First-principles data

Cr2Mn (space group C2/m, monoclinic), (010) plane strained biaxially by +3%
functional: PBEsol
DOS within ~0.2 eV of EF: 1.339 states/eV per atom
energy relative to the unstrained structure: 31.16 meV/atom
half-trace of the in-plane stress tensor (compression negative): 14.45 GPa

HfTaS2Se2 (space group C2/m, monoclinic), (100) plane strained biaxially by -1.5%
functional: LDA
DOS within ~0.2 eV of EF: 0.344 states/eV per atom

Ti2TaC (space group P63/mmc), at 20 GPa
functional: WC
DOS within ~0.2 eV of EF: 0.837 states/eV per atom

Ti3Ir2NiGa2Al (space group Amm2, orthorhombic)
functional: BEEF-vdW
DOS within ~0.2 eV of EF: 0.343 states/eV per atom

Ti2WPt3 (space group P3m1, trigonal), P = 9 GPa
functional: PBEsol
remark: doubtful: the average over energy may be far from the value at the Fermi level itself, and can even change the other way
DOS within ~0.2 eV of EF: 1.080 states/eV per atom

CoNiAs (space group F-43m)
functional: MS-B86bl
DOS within ~0.2 eV of EF: 0.710 states/eV per atom
average vF: 3.011 10⁵ m/s

Hf5CN4 (space group R-3m, rhombohedral)
functional: PBEsol
DOS within ~0.2 eV of EF: 0.300 states/eV per atom

LaYNi4Ga2 (space group P-6m2, hexagonal)
functional: HSE06
DOS within ~0.2 eV of EF: 0.462 states/eV per atom
Voigt–Reuss–Hill shear modulus: 36.49 GPa
Hill-averaged Young's modulus: 96.93 GPa
elastic constant C11: 181.6 GPa
elastic constant C12: 87.29 GPa
elastic constant C13: 52.59 GPa

ordered LaScHf0.5Zr0.5Pt2 (space group C222, orthorhombic), +2.25% shear, axes [100] and [001]
functional: PBEsol
DOS within ~0.2 eV of EF: 0.802 states/eV per atom
energy relative to the unstrained structure: 1.764 meV/atom
tangential stress: 1.112 GPa

WTa (space group Cmme, orthorhombic), same cell size and shape as WMo
functional: r²SCAN
DOS within ~0.2 eV of EF: 0.626 states/eV per atom

In4NSb3 (space group I222, orthorhombic), P = 2 GPa
functional: MS-PBEl
remark: doubtful: the k-mesh, or the interpolation on it, may be too coarse
DOS within ~0.2 eV of EF: 0.461 states/eV per atom

PtFe (space group R-3m, rhombohedral)
functional: LDA
DOS within ~0.2 eV of EF: 0.871 states/eV per atom
average vF: 4.028 10⁵ m/s
spin polarization near the Fermi level: -53.66 %
max. atomic spin moment ms: 2.877 μ_B
observed: PtFe (CuAuI type, P4/mmm): ordered moment 2.8 μB (for Fe, 300 K, ordered, moment parallel to c, neutron diffraction)

WAs (space group P4/nmm, tetragonal), same cell size and shape as WSi
functional: r2SCAN-L
DOS within ~0.2 eV of EF: 0.414 states/eV per atom
average vF: 6.852 10⁵ m/s

UCoAl (space group P-62m, hexagonal), (0001) plane strained biaxially by +0.75%
functional: PBEsol
remark: doubtful
DOS within ~0.2 eV of EF: 1.458 states/eV per atom
max. atomic spin moment ms: 0.992 μ_B
energy relative to the unstrained structure: 1.114 meV/atom

monoclinic NbTe2 (space group C2/m)
functional: optB88-vdW
DOS within ~0.2 eV of EF: 0.423 states/eV per atom

ordered Sn0.5Si0.5C (space group Pmm2, orthorhombic)
functional: optB88-vdW
DOS within ~0.2 eV of EF: 0.324 states/eV per atom
average vF: 6.145 10⁵ m/s

TiSn3Se8, 2D slab, uniaxial strain of +0.75% in the sheet plane, transverse to the shortest primitive vector
functional: PBEsol
DOS within ~0.2 eV of EF: 0.172 states/eV per atom
energy relative to the unstrained structure: 0.387 meV/atom
σ2D (uniaxial, tensile positive): 0.387 N/m

CoPt5Zn4 (space group P4/mmm, tetragonal)
functional: PBEsol
DOS within ~0.2 eV of EF: 0.440 states/eV per atom
spin polarization near the Fermi level: -41.01 %
max. atomic spin moment ms: 1.994 μ_B

MnFePdNi5 (space group Amm2)
functional: LDA
DOS within ~0.2 eV of EF: 0.820 states/eV per atom
spin polarization near the Fermi level: -31.24 %
max. atomic spin moment ms: 3.259 μ_B

Ru2CoAgAl6 (space group Amm2, orthorhombic), P = 15 GPa
functional: PBEsol
DOS within ~0.2 eV of EF: 0.347 states/eV per atom

gray As, +4.5% strain along the [11-20] axis, no transverse cell relaxation
functional: r2SCAN+D3(BJ)
remark: doubtful: the k-mesh, or the interpolation on it, may be too coarse
DOS within ~0.2 eV of EF: 0.083 states/eV per atom

ordered Ga2SSe1.5Te0.5 (space group Pm, monoclinic)
functional: LDA
DOS within ~0.2 eV of EF: 0.127 states/eV per atom

LaLiCu2Ni2 (space group P-3m1, trigonal), (10-10) in-plane biaxial strain of +2%, no out-of-plane cell relaxation
functional: r²SCAN
DOS within ~0.2 eV of EF: 0.549 states/eV per atom
energy relative to the unstrained structure: 6.079 meV/atom
half-trace of the in-plane stress tensor (compression negative): 3.211 GPa

FePd6Sb (space group P4/mmm, tetragonal), (001) plane strained biaxially by +1.5%
functional: r²SCAN
DOS within ~0.2 eV of EF: 0.543 states/eV per atom
spin polarization near the Fermi level: -40.31 %
max. atomic spin moment ms: 3.588 μ_B